First-principles data

r2SCAN with HSE06 band edges gives a F_S center in ordered Al2CSe0.5S0.5 (I-4) (growth conditions giving the lowest defect formation energy) a formation energy with Fermi level at valence band top (charge +1) of -0.26 eV, a formation energy with Fermi level at valence band top (charge 0) of 1.99 eV and a formation energy with Fermi level at valence band top (charge -1) of 4.88 eV.